DFT results

1. 4H-SiC in P63mc, Ga on C's site, 4H polytype, hexagonal (h) C site, charge +2, 3 unpaired electrons, no free-carrier scattering, averaged over directions: HSE06 (partly with r²SCAN force constants) + T-matrix and Boltzmann transport (remark: the same calculation in r2SCAN missed its lab check on dopants that give free carriers; the defect's scattering is probably a little low; leaves out scattering by the defect's spin or reorientation; from a small supercell, whose images affect the defect strongly) defect concentration giving Δκ_L/κ_L,0 = −10% at 300 K 1.4e+18 cm^-3, defect concentration giving Δκ_L/κ_L,0 = −50% at 300 K 4.2e+19 cm^-3
2. t-phase ZrO2 (space group P42/nmc) with 6.25 cation% La and 6.25 cation% Nb, no applied stress, one SQS realization with cell contents Zr28La2Nb2O64: HSE06 (remark: not checked against measurements) calculated bandgap energy (counting any defect levels) 4.96 eV
3. the gas-phase dissociative electron attachment e⁻ + SiF3(OiPr) → SiF3⁻ + OiPr: ωB97M-V//ωB97X-D3(BJ) (remark: not checked against measurements) thermochemical threshold at 0 K 2.95 eV
4. ordered Ge0.25Si0.75 in P-4m2, tetragonal, Gd(Si) center, ordered alloy, 2g site coordinated by 2 Si and 2 Ge (mean distance 2.38 Å), elemental reservoirs: HSE06 (remark: the guest's 4f shell is frozen; not checked against measurements) energy of defect formation with the Fermi level at the gap centre 2.21 eV, favored charge state for the Fermi level at the gap center -1 e, formation energy at the VBM for charge state +1 2.02 eV, formation energy at the VBM for charge state 0 2.23 eV, formation energy at the VBM for charge state -1 2.67 eV
5. missing As atom near the interface of Al2O3 on In0.5Ga0.5As(001) terminated by cations, interface 2: lower cation-terminated In0.5Ga0.5As(001) against Al2O3, depth in In0.5Ga0.5As: 4.8 Å, nearest neighbors of site: 2 Ga + 2 In: HSE06 (remark: one site in one model; a metastable level; this method missed its lab check) E(0/-1) − E_V, with E_V of amorphous Al2O3 2.42 eV, trap depth below the conduction band of amorphous Al2O3, 0/-1 transition 3.02 eV
6. amorphous InGaZnO4 (cooled at 270 K/ps), In atom (bonded to 6 O; 2.83 Å from the defect) at interstitial H (charge +1; as a hydroxyl; nearest metals Zn at 2.4 Å, In at 2.6 Å, Ga at 2.6 Å, In at 2.8 Å and In at 2.9 Å): r2SCAN (remark: such values missed their lab check, which had only other elements; a learned potential made the glass) ¹¹⁵In NMR quadrupolar coupling parameter C_Q 390 MHz, η_Q 0.73
7. third transition state in the aqueous cleavage of the Si-Si bond of Si(SiH3)2(OH)-SiH3 (a cluster model of silicon) by OH⁻, 1 further explicit water, etchant at 1 mol/L, associative path; at this point: H transfer: ωB97M-V/SMD//B3LYP-D4 charge of the central Si in Knizia's intrinsic atomic orbital scheme 1.08 e, IAO partial charge of the leaving silicon atom 0.03 e
8. gaseous Si(SiCl3), name: (trichlorosilyl)silicon: PBE0-D3(BJ)//ωB97X-D3(BJ) (remark: not checked against measurements) IE_v 7.88 eV, adiabatic ionization energy (AIE) including structural rearrangement of the cation 7.48 eV, electron affinity (vertical) 1.21 eV, adiabatic electron affinity 2.46 eV, vertical detachment energy of the anion 2.91 eV